| Compound | Symmetry | Method | Result |
|---|---|---|---|
| LiYCdBr6 | P-31c | r²SCAN+rVV10 | mean net atomic charge of Li from Bader analysis 0.92 e; mean net atomic charge of Y from Bader analysis 2.10 e; mean net atomic charge of Cd from Bader analysis 1.09 e; mean net atomic charge of Br from Bader analysis -0.69 e |
| RbCuCl4 | #14 | r²SCAN+rVV10 | mean net atomic charge of Rb from Bader analysis 0.87 e; mean net atomic charge of Cu from Bader analysis 1.01 e; mean net atomic charge of Cl from Bader analysis -0.47 e |
| Ni8Ga2Sb | #12 | r2SCAN | mean net atomic charge of Ni from Bader analysis -0.13 e; mean net atomic charge of Ga from Bader analysis 0.38 e; mean net atomic charge of Sb from Bader analysis 0.29 e |
| Zr2Au3Zn5 | Cmc21 | r2SCAN | mean net atomic charge of Zr from Bader analysis 1.62 e; mean net atomic charge of Au from Bader analysis -1.33 e; mean net atomic charge of Zn from Bader analysis 0.15 e |
| Ho2Ni2Sn | #127 | r2SCAN | mean net atomic charge of Ho from Bader analysis 1.45 e; mean net atomic charge of Ni from Bader analysis -1.04 e; mean net atomic charge of Sn from Bader analysis -0.83 e |
| ZrCu2Al4 | #11 | r2SCAN | mean net atomic charge of Zr from Bader analysis 1.22 e; mean net atomic charge of Cu from Bader analysis -2.80 e; mean net atomic charge of Al from Bader analysis 1.10 e |
| Ca2Zn7Ga | #115 | r2SCAN | mean net atomic charge of Ca from Bader analysis 1.40 e; mean net atomic charge of Zn from Bader analysis -0.36 e; mean net atomic charge of Ga from Bader analysis -0.30 e |
| Ni3Ga | P63/mmc | r2SCAN | mean net atomic charge of Ni from Bader analysis -0.14 e; mean net atomic charge of Ga from Bader analysis 0.42 e |
| PdSe6Br2 | #2 | r²SCAN+rVV10 | mean net atomic charge of Pd from Bader analysis 0.36 e; mean net atomic charge of Se from Bader analysis 0.08 e; mean net atomic charge of Br from Bader analysis -0.41 e |
| Ti4O7 | #1 | r²SCAN+U | mean net atomic charge of Ti from Bader analysis 2.23 e; mean net atomic charge of O from Bader analysis -1.28 e |
| Ba2PtSb2 | #12 | r²SCAN+rVV10 | mean net atomic charge of Ba from Bader analysis 1.30 e; mean net atomic charge of Pt from Bader analysis -1.12 e; mean net atomic charge of Sb from Bader analysis -0.74 e |
| CaCuZn | #12 | r2SCAN | mean net atomic charge of Ca from Bader analysis 1.34 e; mean net atomic charge of Cu from Bader analysis -0.80 e; mean net atomic charge of Zn from Bader analysis -0.55 e |
| MnNi12Si3 | #123 | r2SCAN | mean net atomic charge of Mn from Bader analysis 0.69 e; mean net atomic charge of Ni from Bader analysis -0.17 e; mean net atomic charge of Si from Bader analysis 0.44 e |
| K2AgFeF6 | Fm-3m | r²SCAN+U | mean net atomic charge of K from Bader analysis 0.91 e; mean net atomic charge of Ag from Bader analysis 0.81 e; mean net atomic charge of Fe from Bader analysis 2.10 e; mean net atomic charge of F from Bader analysis -0.79 e |
| TiGeO4 | #119 | r2SCAN | mean net atomic charge of Ti from Bader analysis 2.36 e; mean net atomic charge of Ge from Bader analysis 2.59 e; mean net atomic charge of O from Bader analysis -1.24 e |
| Y5Zn4Al | #123 | r2SCAN | mean net atomic charge of Y from Bader analysis 1.46 e; mean net atomic charge of Zn from Bader analysis -1.46 e; mean net atomic charge of Al from Bader analysis -1.46 e |
| C16H13NO2S | #9 | r²SCAN+rVV10 | mean net atomic charge of C from Bader analysis 0.16 e; mean net atomic charge of H from Bader analysis 0.07 e; mean net atomic charge of O from Bader analysis -1.12 e; mean net atomic charge of N from Bader analysis -1.29 e; mean net atomic charge of S from Bader analysis 0.11 e |
| α-cristobalite BeF2 | - | r2SCAN | mean net atomic charge of Be from Bader analysis 1.79 e; mean net atomic charge of F from Bader analysis -0.90 e |
| Ta2Mo4Ga3C3 | #15 | r2SCAN | mean net atomic charge of Ta from Bader analysis 1.48 e; mean net atomic charge of Mo from Bader analysis 0.80 e; mean net atomic charge of Ga from Bader analysis -0.40 e; mean net atomic charge of C from Bader analysis -1.65 e |
| C20H34N4O8 | #2 | r²SCAN+rVV10 | mean net atomic charge of C from Bader analysis 0.38 e; mean net atomic charge of H from Bader analysis 0.22 e; mean net atomic charge of O from Bader analysis -1.28 e; mean net atomic charge of N from Bader analysis -1.25 e |
| TlGeRuO6 | #149 | r2SCAN | mean net atomic charge of Tl from Bader analysis 1.75 e; mean net atomic charge of Ge from Bader analysis 2.53 e; mean net atomic charge of Ru from Bader analysis 2.15 e; mean net atomic charge of O from Bader analysis -1.07 e |
| YPt3Ga6 | #11 | r2SCAN | mean net atomic charge of Y from Bader analysis 1.74 e; mean net atomic charge of Pt from Bader analysis -1.40 e; mean net atomic charge of Ga from Bader analysis 0.41 e |
| Ba2MgRe2N6 | R-3m | r2SCAN | mean net atomic charge of Ba from Bader analysis 1.55 e; mean net atomic charge of Mg from Bader analysis 1.75 e; mean net atomic charge of Re from Bader analysis 1.66 e; mean net atomic charge of N from Bader analysis -1.36 e |
| EuHg3 | #194 | r2SCAN | mean net atomic charge of Eu from Bader analysis 1.37 e; mean net atomic charge of Hg from Bader analysis -0.46 e |
| Mn3I7Br | P3m1 | r²SCAN+U+rVV10 | mean net atomic charge of Mn from Bader analysis 1.23 e; mean net atomic charge of I from Bader analysis -0.43 e; mean net atomic charge of Br from Bader analysis -0.67 e |
| MgTi3 | #187 | r2SCAN | mean net atomic charge of Mg from Bader analysis 1.21 e; mean net atomic charge of Ti from Bader analysis -0.40 e |
| Y3Mg2Ag | #123 | r2SCAN | mean net atomic charge of Y from Bader analysis 1.21 e; mean net atomic charge of Mg from Bader analysis -0.85 e; mean net atomic charge of Ag from Bader analysis -1.93 e |
| HfTiRh2 | #63 | r2SCAN | mean net atomic charge of Hf from Bader analysis 1.62 e; mean net atomic charge of Ti from Bader analysis 1.41 e; mean net atomic charge of Rh from Bader analysis -1.51 e |
| Mg3In12Bi | #123 | r2SCAN | mean net atomic charge of Mg from Bader analysis 1.43 e; mean net atomic charge of In from Bader analysis -0.34 e; mean net atomic charge of Bi from Bader analysis -0.21 e |
| PbB4O7 | #31 | r2SCAN | mean net atomic charge of Pb from Bader analysis 1.53 e; mean net atomic charge of B from Bader analysis 2.44 e; mean net atomic charge of O from Bader analysis -1.61 e |
| ZrSiP2 | Pm | r2SCAN | mean net atomic charge of Zr from Bader analysis 1.77 e; mean net atomic charge of Si from Bader analysis 1.11 e; mean net atomic charge of P from Bader analysis -1.44 e |
| K3TlF4 | #38 | r2SCAN | mean net atomic charge of K from Bader analysis 0.87 e; mean net atomic charge of Tl from Bader analysis 0.81 e; mean net atomic charge of F from Bader analysis -0.86 e |